Computed values

AsB2P (R3m) was studied in r²SCAN, where its enthalpy of formation equals -0.28 eV per atom. Within the Bethe-Salpeter equation (on r2SCAN's bands), AgMgO4V (Cmcm) is found to have an Eb^BSE (lowest singlet exciton) of 1.079 eV, an energy of the first bright exciton relative to the lowest singlet exciton of 165 meV, a total oscillator strength of the lowest bright exciton of 0.20 per nm³, a first bright exciton's oscillator strength in its most strongly absorbed polarisation of 0.6 per nm³ and a ΔEST of 74.1 meV.